First-principles data

gaseous C7F8⁺, doublet, cation of: octafluorotoluene / ωB97X-D3(BJ) / shortest bond distance r(C–F): 1.293 Å / longest C–F bond distance: 1.334 Å / shortest carbon–carbon bond length: 1.390 Å / longest C–C bond distance: 1.541 Å
intermediate in the aqueous oxidation of the Si-H bond of SiH2(SiH3)-H (a cluster model of silicon) by peracetic acid, 3 further explicit waters, etchant at 1 mol/L, multistep oxidation; at this point: adduct / B3LYP-D4/C-PCM / Si-H bond distance (bond to the leaving group): 1.499 Å / Si–O distance to the incoming group: 1.983 Å / angle between the newly formed bond and the leaving-group bond: 78 degrees